Computed values

Q: What does DFT-LDA give for AlAsBiP [P-4m2, tetragonal] (remark: doubtful: it includes the strain energy of another functional's geometry)?
A: The formation energy is 0.02 eV/atom.

Q: What does TM give for NbTa2W2 [I4mm, tetragonal]?
A: The formation energy is -0.07 eV/atom.